Calculated properties

1. MgCoGa2, (010) film, about 7 Å thick (on the ordered crystal's own axes), with Al for the outermost Ga: DFT (PBEsol) mean distance to the nearest neighbour 2.418 Å, height between the outermost atoms 6.754 Å, distance from a replaced site to the nearest atom of the rest of the film 2.295 Å
2. Y-Cu-Zn compound YCu2Zn (Pnma, no. 62), (100) slab, d_slab = 3.4 Å: r2SCAN meta-GGA mean distance to the nearest neighbour 2.519 Å, distance between the film's outermost nuclei 3.109 Å, shortest distance between two atoms 2.368 Å
3. TaNiGe (Pnma), (001) surface, 3.6 Å film: r2SCAN meta-GGA mean distance to the nearest neighbour 2.415 Å, distance between the film's outermost nuclei 2.411 Å, shortest distance between two atoms 2.310 Å
4. HfZrS2Te2 (Cm, no. 8), atomically thin sheet, 1L: r2SCAN+D3(BJ) mean distance to the nearest neighbour 2.653 Å, height between the outermost atoms 3.654 Å, lattice constant a 3.836 Å, lattice constant b 6.596 Å
5. Mn2TiS4 (C2/m), (010) surface, 4.9 Å film: DFT (PBEsol) mean distance to the nearest neighbour 2.248 Å, distance between the film's outermost nuclei 4.273 Å, shortest distance between two atoms 2.183 Å
6. V-W-Cr compound VW2Cr3 (P4/mmm, no. 123), (110) slab, d_slab = 6.3 Å: r2SCAN meta-GGA mean distance to the nearest neighbour 2.509 Å, distance between the film's outermost nuclei 4.174 Å, shortest distance between two atoms 2.473 Å
7. (100)-oriented Ca2CuFeO3S surface (P4/nmm, no. 129), d_slab = 5.6 Å: DFT (PBEsol) mean distance to the nearest neighbour 2.064 Å, distance between the film's outermost nuclei 4.353 Å, shortest distance between two atoms 1.837 Å
8. ilmenite-type ZnSiO3 (R-3), (11-20) surface, 7.1 Å film: HSE06 hybrid DFT mean distance to the nearest neighbour 1.752 Å, distance between the film's outermost nuclei 6.779 Å, shortest distance between two atoms 1.616 Å
9. (11-20)-oriented MgCd3STe3 surface (P3m1, no. 156), d_slab = 4.5 Å: HSE06 hybrid DFT mean distance to the nearest neighbour 2.623 Å, distance between the film's outermost nuclei 2.986 Å, shortest distance between two atoms 2.368 Å
10. tantalum niobium vanadium carbide (TaNb2VC2) (P3m1, no. 156), (11-20) slab, d_slab = 9.2 Å: r2SCAN meta-GGA mean distance to the nearest neighbour 2.081 Å, distance between the film's outermost nuclei 7.652 Å, shortest distance between two atoms 1.955 Å
11. AlPS4 (C2/m, no. 12), atomically thin sheet, 3 ML: HSE06+D3 mean distance to the nearest neighbour 2.087 Å, height between the outermost atoms 16.37 Å, mean spacing of the layers 6.354 Å
12. La3Rh4Ga2 (C2/m), (010) surface, 8.4 Å film: r2SCAN meta-GGA mean distance to the nearest neighbour 2.544 Å, distance between the film's outermost nuclei 6.657 Å, shortest distance between two atoms 2.403 Å
13. TaN (I41md), (110) surface, 13.3 Å film: HSE06 hybrid DFT mean distance to the nearest neighbour 2.156 Å, distance between the film's outermost nuclei 12.20 Å, shortest distance between two atoms 2.084 Å
14. V-Cu-Ga compound V2CuGa (P21/m, no. 11), (010) slab, d_slab = 6.2 Å: r2SCAN meta-GGA mean distance to the nearest neighbour 2.464 Å, distance between the film's outermost nuclei 4.765 Å, shortest distance between two atoms 2.438 Å
15. Pb2Cd2S3Te (Cm), (010) surface, 6.1 Å film: r2SCAN meta-GGA mean distance to the nearest neighbour 2.616 Å, distance between the film's outermost nuclei 5.124 Å, shortest distance between two atoms 2.485 Å
16. Ag-Al compound Ag5Al2 (I4/mmm, no. 139), (110) slab, d_slab = 8.7 Å: r2SCAN meta-GGA mean distance to the nearest neighbour 2.717 Å, distance between the film's outermost nuclei 6.497 Å, shortest distance between two atoms 2.678 Å
17. calcium scandium boride (CaScB4) (P6/mmm, no. 191), (11-20) slab, d_slab = 9.5 Å: r2SCAN meta-GGA mean distance to the nearest neighbour 1.998 Å, distance between the film's outermost nuclei 8.716 Å, shortest distance between two atoms 1.582 Å
18. Ba-Pd-Zn compound Ba6Pd2Zn (P-31m, no. 162), (11-20) slab, d_slab = 15.7 Å: r2SCAN meta-GGA mean distance to the nearest neighbour 3.148 Å, distance between the film's outermost nuclei 14.46 Å, shortest distance between two atoms 3.040 Å
19. NbWSSe3 (Pmn21), sheet, 1 layer: r2SCAN+D3(BJ) mean distance to the nearest neighbour 2.477 Å, height between the outermost atoms 3.371 Å, lattice constant a 3.362 Å, lattice constant b 5.817 Å
20. indium aluminum antimonide (InAl2Sb3) (Imm2, no. 44), (010) slab, d_slab = 6.7 Å: r2SCAN meta-GGA mean distance to the nearest neighbour 2.697 Å, distance between the film's outermost nuclei 5.136 Å, shortest distance between two atoms 2.663 Å
21. palladium chromium oxide (PdCrO4) (I41md, no. 109), (110) slab, d_slab = 4.5 Å: r2SCAN meta-GGA mean distance to the nearest neighbour 1.731 Å, distance between the film's outermost nuclei 4.247 Å, shortest distance between two atoms 1.655 Å
22. hafnium zirconium sulfide (HfZrS6), atomically thin sheet: r2SCAN meta-GGA mean distance to the nearest neighbour 2.329 Å, height between the outermost atoms 5.881 Å, lattice constant a 3.622 Å, lattice constant b 5.158 Å, mean distance from Zr to its 8 nearest neighbours 2.642 Å, mean distance from Hf to its 8 nearest neighbours 2.625 Å
23. Pt-Ni compound Pt8Ni (I4/mmm, no. 139), (100) slab, d_slab = 12.3 Å: DFT (PBEsol) mean distance to the nearest neighbour 2.660 Å, distance between the film's outermost nuclei 10.78 Å, shortest distance between two atoms 2.601 Å
24. calcium lanthanum germanide (Ca3LaGe2) (Pmc21, no. 26), (110) slab, d_slab = 8.5 Å: r2SCAN meta-GGA mean distance to the nearest neighbour 2.951 Å, distance between the film's outermost nuclei 7.754 Å, shortest distance between two atoms 2.887 Å
25. SbSeCl (C2/m, no. 12), atomically thin sheet, 1L: HSE06+D3 mean distance to the nearest neighbour 2.655 Å, height between the outermost atoms 3.385 Å, lattice constant a 3.947 Å, lattice constant b 13.70 Å
26. cesium lutetium telluride (CsLuTe2) (P63/mmc, no. 194), (11-20) slab, d_slab = 11.0 Å: HSE06 hybrid DFT mean distance to the nearest neighbour 3.148 Å, distance between the film's outermost nuclei 10.24 Å, shortest distance between two atoms 2.884 Å
27. Ca-Pd compound Ca3Pd, slab cut parallel to the (010) plane, ~10 Å thick, outermost Ca replaced by La: DFT (PBEsol) mean distance to the nearest neighbour 2.899 Å, height between the outermost atoms 8.159 Å, distance from a replaced site to the nearest atom of the rest of the film 2.805 Å
28. Li4SeO5 (C2/c), (001) surface, 11.6 Å film: HSE06 hybrid DFT mean distance to the nearest neighbour 1.798 Å, distance between the film's outermost nuclei 10.35 Å, shortest distance between two atoms 1.680 Å
29. MoIr3 (P63/mmc), (10-10) surface, 9.5 Å film: r2SCAN meta-GGA mean distance to the nearest neighbour 2.662 Å, distance between the film's outermost nuclei 7.701 Å, shortest distance between two atoms 2.649 Å
30. Ir3Co, (100) film, about 8 Å thick, with Fe for the outermost Co: DFT (PBEsol) mean distance to the nearest neighbour 2.577 Å, height between the outermost atoms 5.569 Å, distance from a replaced site to the nearest atom of the rest of the film 2.595 Å
31. tin copper oxide (Sn3CuO4) (Amm2, no. 38), atomically thin sheet, 1L: r2SCAN+rVV10 mean distance to the nearest neighbour 2.046 Å, height between the outermost atoms 2.418 Å, lattice constant a 3.890 Å, lattice constant b 7.258 Å
32. Mg-Ni-Ga compound Mg2NiGa3, slab cut parallel to the (010) plane, thickness ≈ 8 Å, indices referred to the ordered cell, Li substituted for the outermost Mg: DFT (PBEsol) mean distance to the nearest neighbour 2.538 Å, height between the outermost atoms 6.971 Å, distance from a replaced site to the nearest atom of the rest of the film 2.886 Å